B at the Σ3 (111)[1-10] symmetric tilt grain boundary in bcc W (one solute atom per 0.70 nm²) was studied in PBEsol (remark: the same calculation in r2SCAN missed its lab check), where its min E_seg vs. interstitial solute in bulk W (E_seg < 0: segregation favored) equals -3.51 eV.